We ran r2SCAN+rVV10 on the (001) facet of Nb2Fe2SnTe (niobium iron tin telluride) in P-4m2, No. 115 (non-spin-polarized) (remark: may be polar) and found that its surface energy is 2.59 J/m2. When Pb4PoTe3 in Pm-3m, No. 221 is calculated with HSE (remark: without spin-orbit coupling), the calculated band gap is 0.69 eV. When RuSiSe in Pmn21, No. 31 is calculated with r²SCAN, the net moment is 0.00 μB/atom. When AgHg2GaTe4 in I-4 is calculated with r2SCAN+rVV10, the free path beyond which half of the heat is carried at 300 K by the Boltzmann equation in r2SCAN is 28.3 nm and the share of the heat-carrying phonons' scattering that is by four-phonon collisions at 300 K by the Boltzmann equation in r2SCAN is 35.4 %. We ran HSE on BaYInWO6 in R3m, No. 160 and found that its calculated band gap is 2.01 eV. When Tl2ZnSnTe4 in I-42m (temperature: 300) is calculated with Boltzmann equation in r2SCAN+rVV10, the mean lattice thermal conductivity in r2SCAN with dispersion forces at 300 K is 0.45 W/(m K), the lattice thermal conductivity in its worst direction at 300 K by the Boltzmann equation in r2SCAN is 0.30 W/(m K), the ratio of the best direction's lattice thermal conductivity to the worst's at 300 K by the Boltzmann equation in r2SCAN is 2.53, the mean width of the phonons, as a share of their frequency, at 300 K by the Boltzmann equation in r2SCAN is 7.38 % and the share of the lattice thermal conductivity that is tunnelling between modes at 300 K by the Boltzmann equation in r2SCAN is 16.80 %. When BiCuTe2 (bismuth copper telluride) in Pnma, No. 62 is calculated with HSE06+D3, the volume is 28.3 Å³/atom. We ran HSE on AcP (actinium phosphide) in Fm-3m, No. 225 and found that its calculated least direct gap is 0.72 eV, its density is 6.88 g/cm³ and its energy above competing phases is -234 meV/atom. When hexagonal Gd2O3 in P-3m1, No. 164 is calculated with r²SCAN, the free path beyond which half of the heat is carried at 300 K by the Boltzmann equation in r2SCAN is 12.3 nm and the share of the heat-carrying phonons' scattering that is by four-phonon collisions at 300 K by the Boltzmann equation in r2SCAN is 13.0 %. We ran r²SCAN on TcRuB4 (technetium ruthenium boride) in Pmmn, No. 59 and found that its shear modulus is 245 GPa and its Young's modulus is 585 GPa. When HfTi2B6 (hafnium titanium boride) in P6/mmm, No. 191 is calculated with r²SCAN, the resistivity at 300 K of a square wire 8 nm wide in r2SCAN is 27.4 μΩ cm. When the (100) surface of Ta5Nb4Ni28 in P21/m is calculated with r²SCAN, the surface energy is 2.53 J/m2.